Simulation summary

Q: What does r2SCAN+rVV10 give for F-43m BAs(110) on Pnma Mg2SiO4(010)?
A: The work of separation is 1.36 J/m², the shortest distance across is 1.45 Å and the interface dipole is 1.52 eV.